Computed values

compound & symmetry & case & functional & remark & result \\
\hline
hexagonal SrAs & P6̄2m & - & HSEsol & - & formation enthalpy -1.23 eV per atom \\
K3InBr4 & I4/mmm & - & an optimally tuned hybrid (PBE-based, with a spin-orbit correction) & - & calculated energy difference ΔE_g between the smallest direct and fundamental band gaps using the optimally tuned (OT) hybrid 0.02 eV \\
triclinic Fe₄K₃Cl₁₂ & P1 & - & r2SCAN+U+rVV10 & - & formation enthalpy -1.50 eV per atom \\
hexagonal ZrGaS₂ & P6₃/mmc & - & r²SCAN & - & volume per atom 20.4 Å^3/atom \\
Cs2AgBiI6 & I4/m & - & HSE & - & calculated band gap 1.73 eV \\
monoclinic CuLuRaSe₃ & P2₁/m & - & r²SCAN & - & formation enthalpy -1.73 eV per atom \\
BiMn3F12 & R-3 & - & GGA-PBE & - & net spin moment 0.75 μB/atom \\
tetragonal VTi₂C₃ & I4/mmm & - & r2SCAN, from the elastic constants & - & v_L (polycrystal) 10.32 km/s; shear-wave speed in the polycrystal 6.29 km/s; Debye characteristic temperature from elastic data 970 K \\
hexagonal LaF₃ & P6₃/mmc & - & optB86b-vdW & - & net spin moment 0.00 μB/atom \\
tetragonal KClF₄ & I4/mcm & - & r2SCAN+rVV10 & - & calculated smallest direct band-gap energy E_g,dir 4.05 eV \\
tetragonal ordered CsI₀.₂₅Cl₀.₇₅ & P4/mmm & - & HSE & - & calculated smallest direct band-gap energy E_g,dir 4.91 eV \\
tetragonal Al₂MnTe₄ & I4̄2m & - & r2SCANh & - & calculated band gap 2.20 eV \\
trigonal RhCo₂Hf₃As₃ & P3m1 & - & r²SCAN & - & volume per atom 16.8 Å^3/atom \\
Hf4CuSi4 & C2/m & - & GGA-PBE & - & formation enthalpy -0.75 eV per atom \\
FeTaO4 & I41md & - & GGA-PBE & - & calculated smallest direct band-gap energy E_g,dir 0.84 eV \\
YMg2Si2 & P42/mnm & - & r²SCAN & - & formation enthalpy -0.37 eV per atom \\
tetragonal Cd₂CsPCl₂ & P4̄m2 & - & HSE & - & calculated smallest direct band-gap energy E_g,dir 2.57 eV \\
tetragonal AgK₂F₆ & I4/mmm & - & r2SCAN+rVV10 & - & highest magnetic moment on any atom 0.37 μ_B; μ_0M 0.00 T; magnetic energy difference ΔE = E_other − E_FM (lowest-energy other order) -3 meV per magnetic atom \\
monoclinic Hg₂TeCl₂ & P2₁/m & - & r2SCAN+rVV10 & - & formation enthalpy -0.60 eV per atom \\
tetragonal InAg₃Rb₂Te₄ & P4₂/mcm & - & r2SCAN+rVV10 & - & density 5.95 g cm⁻³; ΔE vs. competing phases 22 meV per atom; E_coh 2.99 eV per atom \\
orthorhombic TiNaCl₃ & Pnma & - & r2SCAN+U+rVV10 & - & density 2.70 g cm⁻³; ΔE vs. competing phases 22 meV per atom \\
monoclinic ErNaCl₄ & P2/c & - & r²SCAN & - & volume per atom 26.9 Å^3/atom \\
Hg3CdSb4 & P21 & no spin & r²SCAN & - & calculated band gap 0.00 eV \\
orthorhombic Ga₂Au₅Nb & Pmc2₁ & spin-unpolarized & r²SCAN & - & volume per atom 17.4 Å^3/atom \\
orthorhombic FeF₂ & Pbcn & - & GGA-PBE & - & calculated smallest direct band-gap energy E_g,dir 0.38 eV \\
orthorhombic IrReY & Imma & spin-unpolarized & r²SCAN & - & calculated band gap 0.00 eV \\
orthorhombic ZnCoGe & Imm2 & - & r²SCAN & - & bulk modulus B_0 129 GPa \\
monoclinic Ge₃As₂ & C2/m & temperature: 300 & Boltzmann equation in PET-MAD (on a structure that the potential relaxed and DFT didn't) & - & mean phonon thermal conductivity κ_ph at 300 K from the Peierls-Boltzmann equation with a learned interatomic potential 13.80 W/(m K); lattice thermal conductivity (LTC) along the highest-LTC direction, MLFF-based BTE, 300 K 23.30 W/(m K); lowest directional lattice thermal conductivity at 300 K from the Boltzmann transport equation with a machine-learning interatomic potential 8.20 W/(m K); ratio of κ_L along the most conductive direction to that along the least conductive at 300 K (Boltzmann transport, ML interatomic potential) 2.82; mean phonon thermal conductivity κ_ph at 300 K for isotopically pure material (Boltzmann transport, machine-learned force field) 14.50 W/(m K); mean relative phonon linewidth at 300 K (BTE, machine-learning potential) 0.5 % \\
Cr2O3 & C2/c & - & r2SCAN+U & - & net spin moment 0.00 μB/atom \\
rhombohedral TmKS₂ & R3̄m & - & HSE & 4f levels left out & calculated smallest direct band-gap energy E_g,dir 4.20 eV \\
orthorhombic TiYb₂S₄ & Cmmm & - & r2SCAN+U & - & divalent-to-trivalent valence transition energy 0.24 eV per ion; divalent-to-trivalent volume collapse 8.0 % \\
rhombohedral GdRbO₂ & R3̄m & - & r²SCAN & - & calculated smallest direct band-gap energy E_g,dir 3.88 eV \\